Simulation summary

mBEEF predicts that Zn2Pd6B (Fm-3m, #225) has a DOS near E_F (about ±0.2 eV) of 0.454 states/eV per atom. DFT (LDA) predicts that KFe2S2 (I4/mmm, #139) has a DOS near E_F (about ±0.2 eV) of 0.362 states/eV per atom.